DFT results

With PBE+D3, we obtain for pyrite-type MgTe2 (space group Pa-3) an electron effective mass m* of 0.43 mₑ. Calculations on alpha-lead(II) oxide (space group P4/nmm, No. 129) with LDA (VWN) yield an electron effective mass m* of 0.32 mₑ. Calculations on HfZr2S6 (space group P-3m1, No. 164) (+2.25% shear strain between [1-100] and [11-20]) with rev-vdW-DF2 (remark: doubtful) yield an electron effective mass m* of 0.56 mₑ. With r²SCAN, we obtain for SnPbHf2O6 (space group Amm2, No. 38) (+1% biaxial strain in the (010) plane) an electron effective mass m* of 0.36 mₑ. With GLLB-SC, we obtain for CuPt-type InGaP2 (+3% biaxial strain in the (0001) plane) an electron effective mass m* of 0.12 mₑ. Measurements on InGaP2 (partially ordered, R3m) find an electron mass of 0.08 m_e (film, from linear shift of interface free-electron to acceptor line in GaAs/InGaP2 heterostructure, magneto-photoluminescence). Calculations on Ba2ZnN2 (space group I4/mmm) with LDA yield an electron effective mass m* of 0.93 mₑ. With GGA-PBE, we obtain for Cu2AlGaO4 (space group P-3m1, No. 164) an electron effective mass m* of 0.52 mₑ. Calculations on Al4P2AsSb (space group P-42m, No. 111) with PBE+SOC yield an electron effective mass m* of 0.20 mₑ. Calculations on Mg6ZnO7 (space group R-3m, No. 166) (+2% uniaxial strain along [11-20]) with r²SCAN yield an electron effective mass m* of 0.47 mₑ. Calculations on GeBi3SbTe7 (space group P3m1, No. 156) with GGA-PBE yield an electron effective mass m* of 0.12 mₑ. Calculations on Zr3Si5C8 (space group P-4, No. 81) with r²SCAN yield an electron effective mass m* of 0.50 mₑ. With GGA-PBEsol, we obtain for CaZn3O4 (space group R3m, No. 160) (-3.6% uniaxial strain along [11-20], other dimensions held) an electron effective mass m* of 0.22 mₑ.